| Crystal | System | Method | Remark | Result |
|---|---|---|---|---|
| a free-standing (010) film of 8 cation layers cut from antipolar orthorhombic (Pbca) HfO2 | indexed on a 10.0 × 5.2 × 5.0 Å cell, bare | r2SCAN+rVV10 | not checked against measurements | average Bader charge on the cations of cation plane 1, counting inwards from the surface (mean of the two sides) 2.57 e; average Bader charge on the cations of cation plane 2, counting inwards from the surface (mean of the two sides) 2.65 e; average Bader charge on the cations of cation plane 3, counting inwards from the surface (mean of the two sides) 2.66 e; average Bader charge on the cations of cation plane 4, counting inwards from the surface (mean of the two sides) 2.66 e |
| M-phase (P21/c) ZrO$_2$ (010) film with 6 layers of metal ions and vacuum on both sides | surface substitution 3 O → 2 N, coverage 1 per 27 Å² on each side | r2SCAN+rVV10 | not checked against measurements | average Bader charge on the cations of cation plane 1, counting inwards from the surface (mean of the two sides) 2.49 e; average Bader charge on the cations of cation plane 2, counting inwards from the surface (mean of the two sides) 2.54 e; average Bader charge on the cations of cation plane 3, counting inwards from the surface (mean of the two sides) 2.67 e |
| free-standing wurtzite (P6_3mc) ZnO(11$\bar{2}$0) slab with 6 cation layers | zero adsorbate coverage | r2SCAN+rVV10 | not checked against measurements | average Bader charge on the cations of cation plane 1, counting inwards from the surface (mean of the two sides) 1.22 e; average Bader charge on the cations of cation plane 2, counting inwards from the surface (mean of the two sides) 1.26 e; average Bader charge on the cations of cation plane 3, counting inwards from the surface (mean of the two sides) 1.26 e |
| a free-standing (100) film of 6 cation layers cut from monoclinic (P21/c) Hf0.5Zr0.5O2 | Hf and Zr in alternate planes, with 1 × (O added as a peroxide) on each face per 27 Å² cell | r2SCAN+rVV10 | not checked against measurements | mean cation q$_{Bader}$ (cation layer 1 from the higher-E$_{vac}$ face) 2.58 e; mean cation q$_{Bader}$ (cation layer 2 from the higher-E$_{vac}$ face) 2.65 e; mean cation q$_{Bader}$ (cation layer 3 from the higher-E$_{vac}$ face) 2.66 e; mean cation q$_{Bader}$ (cation layer 4 from the higher-E$_{vac}$ face) 2.66 e; mean cation q$_{Bader}$ (cation layer 5 from the higher-E$_{vac}$ face) 2.66 e; mean cation q$_{Bader}$ (cation layer 6 from the higher-E$_{vac}$ face) 2.59 e |